Simulation summary

| Compound | Symmetry | System | Theory | Result |
|---|---|---|---|---|
| Co2Ni2PbGe | P3m1 | at 10 GPa | CHGNet 0.3.0 (machine-learned potential) | volume 13.2 A^3/atom |
| AuAg9In2 | Cmmm | -1.6% [100] uniaxial strain | r2SCAN | electronic density of states near the Fermi level (within about 0.4 eV) 0.273 states/eV per atom; uniaxial stress σ (positive in tension) -2.148 GPa |